First-principles data

Crystal	System	Theory	Remark	Valence band maximum below the vacuum level [eV]
WSeTe	freestanding sheet, 2L, θ = 180°, Se atop W	HSE03	doubtful	4.23
PtSe$_2$	freestanding sheet, bilayer, one layer rotated by 180°, Se directly above Se	PBE+D3(BJ)	-	5.34